| formula | space group | system | method | remark | result |
|---|---|---|---|---|---|
| (010)-oriented arsenopyrite iron sulfarsenide surface | - | 5.6 Å thin film | r²SCAN | doubtful | VBM depth below vacuum 5.13 eV |
| KCl | Immm | Se substituting for Cl, under -1% of biaxial strain in the (110) plane, 1 in 16 | GGA-PBEsol | - | total spin magnetic moment of the cell 1 μ_B; largest local spin magnetic moment μ_spin 0.687 μ_B |
| AuPS4 | I-4 | (100) surface, 9.8 Å film | GGA-PBE | - | calculated VBM–CBM gap 0.65 eV |
| In3Al4PAs6 | Cm | - | HSE06@PBE | - | calculated VBM–CBM gap 1.42 eV |